First-principles data

Calculations on a Li antisite on the In site in Li$_4$InAsO$_6$ (C2) with r²SCAN with HSE06 band edges yield a zero-phonon line energy E$_{ZPL}$ for capture of an electron by the defect with charge -1 of 2.97 eV, a reorganization energy for electron capture by the q = -1 defect of 1.48 eV, an average vibrational quantum for electron capture by a centre of charge -1 of 67 meV, a lower limit on the Huang–Rhys factor for electron capture by a center of charge -1 of 22.3, a classical NMP barrier (e⁻ capture, initial charge state -1) of 0.37 eV and a peak photon energy emitted if electron capture by the -1 charge state is radiative of 1.48 eV.

With r²SCAN+rVV10 with HSE06 band edges, we obtain for a Cd vacancy in Mg$_2$Cd$_3$TeS$_4$ (I$\bar{4}$m2) (site 4e at 0 0 0.19, in the growth that favours it most) (remark: further charges may be stable) a formation energy (E$_F$ = E$_g$/2) of 0.93 eV.

Calculations on a Be dopant on an Al site in aluminum oxide (Pna2$_1$) (site 4a at 0.18 0.35 0.2, in the growth that favours it most) with r²SCAN with HSE06 band edges (remark: further charges may be stable) yield an E$_{form}$ at the VBM (q = 0) of 1.73 eV and an E$_{form}$ at the VBM (q = -1) of 3.36 eV.

Calculations on the Ba$_8$Ni$_6$N$_7$(11$\bar{1}$) surface (C2/c) (top layer a half layer of Ba, then BaNi and N, from the bulk band edges) with r²SCAN yield an IP of 2.25 eV.